When FeMn4Ta5 (P4/mmm) (at 16 GPa) is calculated with PBEsol, the average volume per atom is 13.1 Å³ per atom.
When WHfN2 (P-6) (-1.6% biaxial strain in the (10-10) plane) is calculated with LDA, the average volume per atom is 10.9 Å³ per atom.
When RuLaCa2O6 (P-1) is calculated with LDA, the net spin moment is 0.30 μB/atom.
When caesium hexafluoroosmate(V) (CsOsF6) (R-3m) is calculated with PBEsol, the c44 is 2.80 GPa and the highest spin magnetic moment among all atomic sites is 2.167 Bohr magnetons.
When Cs2AgBiBr6 (Fm-3m) (+1.2% biaxial strain in the (001) plane) is calculated with PBEsol, the average volume per atom is 35.5 Å³ per atom.
When Ni5AgCu4Al2 (Cm) is calculated with SOGGA (remark: doubtful: it includes the strain energy of another functional's geometry), the formation energy is -0.20 eV/atom.
When TaNbPtS6 (Cm) is calculated with r²SCAN+D3(BJ), the mean Pt-site bond distance (CN = 6) is 2.386 Å.
When Ir3PtCu (R3m) (at 2.5 GPa) is calculated with CHGNet 0.3.0 (machine-learned potential), the average volume per atom is 14.3 Å³ per atom.